Simulation summary

## K3NaZn2F9 [P-3m1, no. 164]
DFT-r2SCAN results
net spin moment: 0.1 μB per atom

## Nb2Mo8Mn [C2/m, no. 12]
DFT-r2SCAN results
net spin moment: 0.0 μB per atom

## CuMg3O4 [Cmmm]
DFT-r2SCAN results
net spin moment: 0.0 μB per atom

## Na2CaPuSe4 [P2/m, no. 10]
r²SCAN+rVV10 results
net spin moment: 0.0 μB per atom